Calculated properties

tavorite vanadium fluorophosphate (at 600 K) was studied in r²SCAN+U, where its median group speed of heat-carrying modes in the direction of best heat conduction equals 3.4 km s⁻¹ and its median lifetime of heat-carrying phonons along the direction of highest thermal conductivity equals 2.7 ps.